| formula | method | incompressibility [GPa] |
|---|---|---|
| rosiaite-type lead metaantimonate | DFT-PBE | 93 |